Calculated properties

formula, method, energy relative to the starting structure [eV]
"HfO2: monoclinic HfO2 with 1 Al added, and 1 Hf and 2 O removed, in charge state +1, structure d1b8ed", PBEsol, -0.28
"AlN: AlN with 1 O and 2 Si added, and 2 Al removed, in charge state −2, structure 1472f3", r2SCAN meta-GGA, -2.30
"Al2O3: α-Al2O3 with 1 C and 2 H added, structure e973c4", r2SCAN meta-GGA, -1.05
"GaN: GaN with 1 F, 1 Mg and 2 H added, and 1 Ga and 1 N removed, in charge state +1, structure 4b3dda", r2SCAN meta-GGA, -2.16
"Si: silicon with 1 B and 2 Sb added, and 2 Si removed, structure bed5fa", PBEsol, -0.16
"Ru: the Ru(0001) surface with 2 O and 1 H added, structure 9eda89", PBEsol, -0.34
"SiC: 4H-SiC with 3 O added and 1 C removed, in charge state +2, structure 614cfa", PBEsol, 0.63
"ZrO2: monoclinic ZrO2 with 1 Nb added, and 2 O and 1 Zr removed, in charge state +2, structure 3fd31a", PBEsol, 0.02
"SiO2: α-quartz with 1 N and 3 O added, in charge state −1, structure 699fac", PBEsol, -1.86
"Cu: the Cu(100) surface with 2 Cu and 1 Si added, structure a361af", PBEsol, -0.73
"InP: the InP(110) surface with 2 O and 2 H added, and 3 In removed, structure efe64e", PBEsol, -2.07
"MoS2: monolayer MoS2 with 3 O and 1 Si added, structure 87abb1", r2SCAN meta-GGA, -0.54